First-principles data

Q: What does HSE06 (relaxed in HSE06) give for N on O's site in amorphous Ga-Zn oxide (Ga:Zn = 2:1) (remark: a learned potential made the glass; not checked against measurements, and a related check on crystals missed)?
A: The standard deviation of the ε(+1/-1) transition level across defect sites is 0.22 eV, the standard deviation of the ε(+1/0) transition level across defect sites is 0.29 eV, the standard deviation of the ε(0/-1) transition level across defect sites is 0.38 eV, the standard deviation σ of the site-resolved (+1/-1) charge-state transition levels referenced to the valence-band maximum is 0.31 eV, the standard deviation σ of the site-resolved (+1/0) charge-state transition levels referenced to the valence-band maximum is 0.30 eV and the standard deviation σ of the site-resolved (0/-1) charge-state transition levels referenced to the valence-band maximum is 0.48 eV.

Task: estimate the HSE06 (relaxed in HSE06) result for interstitial hydrogen in amorphous indium silicon oxide (In:Si = 5:1) (remark: a learned potential made the glass; not checked against measurements; the RPA puts such levels lower in energy; some of its traps are shallow in r2SCAN, and may ionise in a larger cell).
Answer: standard deviation of the ε(+1/-1) transition level across defect sites 0.18 eV and σ of ε(+1/-1) over sites, after any downhill hop at each charge 0.19 eV